First-principles data

| compound | space group | case | theory | remark | result |
|---|---|---|---|---|---|
| interstitial H in amorphous In-Zn oxide (In:Zn = 1:5) | - | charge 0, with H bonded to Zn at 1.67 Å, Zn at 1.68 Å, and 2.27 Å from the nearest O | r²SCAN | a learned potential made the glass | net atomic charge of H from Bader analysis -0.34 e |
| an O vacancy holding one H in amorphous InGaZnO4 of low density (4.75 g/cm³) | - | charge 0, with H bonded to Zn at 1.77 Å, In at 1.88 Å, and 2.80 Å from the nearest O | r²SCAN | a learned potential made the glass | net atomic charge of H from Bader analysis -0.45 e |
| an O vacancy holding one H in amorphous In-Ga-Zn oxide (In:Ga:Zn = 1:1:4) | - | charge 0, with H bonded to Zn at 1.64 Å, Zn at 1.73 Å, and 2.68 Å from the nearest O | r²SCAN | a learned potential made the glass | net atomic charge of H from Bader analysis -0.44 e |
| trinickel silicide | Pm-3m | one H atom captured by the Si monovacancy, H at a site neighboring 3 Ni | r²SCAN | - | partial charge on hydrogen from Bader analysis -0.17 e; QTAIM atomic basin volume of H 3.8 Å^3 |